| Compound | Symmetry | Functional | Remark | Highest zone-center phonon [cm-1] |
|---|---|---|---|---|
| Pd2InSn | #123 | GGA-PBEsol | without LO-TO splitting | 179 |